formula & space group & case & functional & result \\
\hline
Ga6La4O15 & Ima2 & - & HSE06 & calculated VBM–CBM gap 4.73 eV \\
RhGaAl2 & P63/mmc & (21-30) surface & r²SCAN & E_vac − EF 4.48 eV \\
MnN & P63/mmc & - & r²SCAN & weighted surface energy γ̄ (Wulff shape) 1.06 J/m2; percentage area of the main crystallographic form in the equilibrium habit 62 %; Wulff shape flatness 1; elongation of the Wulff shape 1.3; Wulff shape sphericity Ψ 0.86; 5 nm particle formation energy -0.477 eV per atom \\
ZnCdBaAs2 & Cmme & - & r2SCAN+rVV10 & V/N 24.4 Å³/atom \\
GaIn2Ni7N2 & Amm2 & - & revTPSS & V/N 11.4 Å³/atom \\
Ga3Mg2S6 & P1 & - & an optimally tuned hybrid (PBE-based, with a spin-orbit correction) & calculated direct–fundamental bandgap difference (optimally tuned hybrid functional) 0.09 eV \\
Pd6YEu & P4/mmm & - & r²SCAN & formation energy per atom -0.73 eV per atom \\
Ni3Y4Ge & Pmm2 & - & r²SCAN & V/N 20.9 Å³/atom \\
monticellite (CaMgSiO4) & Pnma & - & a fit to the RPA's screening (on r2SCAN's bands) & screening parameter μ 1.42 Å⁻¹ \\
Ni3Ge2Si & Pmmn & - & r²SCAN & V/N 12.4 Å³/atom \\
(1 1 0) SnBaNaSbO6 surface & F-43m & - & r²SCAN & valence band maximum below the vacuum level 6.53 eV \\
(3 1 0) SnPtTh surface & F-43m & - & r²SCAN & surface energy 1.43 J/m2 \\
Sr2P7I & P213 & (111) surface & r²SCAN & surface energy 0.36 J/m2 \\
(1 1 -1) WVCa2O6 surface & P21/c & - & r2SCAN+U & surface energy 1.44 J/m2 \\
NbGaBa2O6 & Fm-3m & - & r²SCAN & net magnetization 0.00 Bohr magnetons per atom \\
Zr12CsSb8N8 & R-3m & - & r²SCAN & bulk modulus B0 48 GPa \\